Rb₂ReFCl₅ [I4mm], neutral rhenium monovacancy (V_Re), supercell size: 36 atoms
functional: r2SCAN+rVV10
net spin moment of the cell: 5 μB
largest spin moment on one atom: 1.136 μB

SrLaFeSnO6 [Pc], Zn substituting for Fe, 1 in 4
functional: r2SCAN+rVV10
remark: not the ground state
net spin moment of the cell: 14 μB
largest spin moment on one atom: 3.902 μB

Ca₂SbAt [R3̄m], neutral astatine monovacancy (V_At), supercell size: 28 atoms
functional: DFT (r2SCAN)
net spin moment of the cell: 1.001 μB
largest spin moment on one atom: 0.014 μB

B-V2O5 [C2/c], Pt substituting for V, 12.5% Pt
functional: HLE16
net spin moment of the cell: 1 μB
largest spin moment on one atom: 0.472 μB

Y3TaO7 [P-1], Cl substituting for O (site 1 of 7), 1 in 28
functional: BEEF-vdW
net spin moment of the cell: 1 μB
largest spin moment on one atom: 0.576 μB

ordered Mg₀.₂₅Zn₀.₇₅S₀.₂₅Se₀.₇₅ [Cm], antimony incorporated on the magnesium sublattice (Sb_Mg), 1 of 4 replaced
functional: r2SCAN+rVV10
remark: doubtful: the moment doesn't fit the electron count, so bands are partly filled on this k-mesh
net spin moment of the cell: 0.778 μB
largest spin moment on one atom: 0.263 μB

ordered In₀.₅Al₂.₅N₂As [R3], zinc incorporated on the aluminum sublattice (Zn_Al) (site 2 of 3), 1 of 10 replaced
functional: DFT (LDA)
remark: doubtful
net spin moment of the cell: 0.250 μB
largest spin moment on one atom: 0.047 μB

paraelectric BaAl₂O₄, phosphorus incorporated on the oxygen sublattice (P_O) (5-fold site), 1 of 24 replaced
functional: EV93
net spin moment of the cell: 1.007 μB
largest spin moment on one atom: 0.324 μB